Calculated properties

Formula  Symmetry  System  Functional  Remark  Result  experimental value
CrPt5  Cmmm  (010) surface, 17.5 Å film  HSE06 hybrid DFT  doubtful  vacuum work function 5.33 eV  -
InGaS3  Cmc21, no. 36  atomically thin sheet, 2-layer stack  rev-vdW-DF2  -  ionisation energy 6.86 eV  -
Sb2S3  P21/c, no. 14  silicon on the antimony site (site 1 of 2), substituted fraction x = 1/16  r²SCAN+D3(BJ)  -  a-axis lattice constant 4.253 Å; unit cell dimension b 9.802 Å; unit cell dimension c 13.13 Å; average nearest-neighbor distance at the 3-coordinate dopant site 2.149 Å; change in average atomic volume -0.670 %  -
V2Ni9Ge  P4/mmm, no. 123  neutral nickel vacancy (site 2 of 4), 48 atoms per supercell  r2SCAN meta-GGA  -  average outward relaxation of the first-neighbor shell around the defect -0.028 Å; largest displacement magnitude among host-lattice atoms 0.092 Å  -
In4Se5S3  Cm, no. 8  -  rVV10  -  theoretical bandgap energy 0.00 eV  -
Ca2SnBiO6  R3  neutral Bi-on-Ca antisite (site 1 of 2), 30-atom cell, from the pure elements  mBEEF  doubtful: it includes the strain energy of another functional's geometry  formation enthalpy 4.07 eV  -
Co4Ni  Immm, no. 71  (0 1 0) surface, 3.5 Å thick film  HSE06 hybrid DFT  -  theoretical bandgap energy 0.00 eV  -
YbRu2Ge2  I4/mmm, no. 139  -  r²SCAN+SOC  -  theoretical bandgap energy 0.00 eV  -
gamma-TiAl  -  neutral aluminum vacancy, 32 atoms per supercell  DFT (PBEsol)  -  mean density of states in a window of roughly ±0.4 eV centred on EF 0.925 states/eV per atom  -
SnPtS2Se2  C2/m, no. 12  -  r²SCAN+D3(BJ)  -  ΔHf -0.50 eV per atom  -
CaNbO3  Pnma, no. 62  (0 0 1) surface, 10.9 Å thick film  BLYP  -  vacuum work function 2.15 eV  -
anatase TiO2  I41/amd  H substituting for O, 12.5% H  HSE06 hybrid DFT  -  theoretical largest eigenvalue gap in the neighborhood of the Fermi level 2.957 eV; theoretical highest occupied to lowest unoccupied eigenvalue gap 0.000 eV; total spin magnetic moment of the cell 0.999 μ_B; largest atomic spin magnetic moment 0.387 μ_B  undoped TiO2 (anatase, I41/amd): band gap 3.2 eV